First-principles data

- SnZnTe₂ (P6₃mc): GW (G₀W₀@r2SCAN) calculated band gap 0.7 eV